Computed values

[r2SCAN] Mn3Al9Si (space group P63/mmc): cell volume per atom = 14.3 Å^3/atom
[r2SCAN] CdTe (cadmium telluride), (110) surface plane (remark: on (110), next to Cd and Te): r2SCAN H2(g) dissociative chemisorption barrier = 1.381 eV, ETS for H2 dissociation in r2SCAN = 1.38 eV, final-state energy for H2 dissociation onto adjacent sites (r2SCAN) = 1.28 eV
[r²SCAN+rVV10] pyrophyllite dehydroxylate (Al2Si4O11): total (electronic + ionic) dielectric constant = 4.8
[r2SCAN] MgCd3S4 (space group Pmn21), (230) surface: γ_surf = 0.49 J/m^2
[r2SCAN] ZrNb3C (space group Pnma, no. 62): shear modulus μ = 84 GPa, elastic modulus = 217 GPa
[r²SCAN+U] Sc2V2O7 (space group Fd-3m, no. 227): mass density = 4.43 g/cm^3
[r2SCAN] Sr2Nb5O9 (space group P4/mmm, no. 123), neutral v_O, O-rich chemical potentials: energy of formation = 6.18 eV
[r2SCAN] Y2OS2 (10-2) surface (space group P21/c, no. 14): ionisation energy = 5.87 eV
[the study of a defect in HSE06 (with r²SCAN's lattice and size correction)] scheelite strontium tungstate (space group I41/a, no. 88), vanadium-for-Sr substitution: donor level below the CBM (HSE06) = 3.02 eV, HSE06 acceptor ionisation energy of the defect, measured from the top of the valence band = 5.66 eV, min(ET − EV, EC − ET) for the deepest defect level in HSE06 = 3.02 eV
[vdW-DF3-opt2] RbKO (space group R-3m, no. 166): E_f = -1.15 eV/atom
[G0W0@r²SCAN] ScAl3N4 (space group Amm2, no. 38): calculated G₀W₀ quasiparticle band gap = 4.57 eV
[HSE06] BaMg2P2 (space group P-3m1, no. 164): calculated lowest direct bandgap = 2.49 eV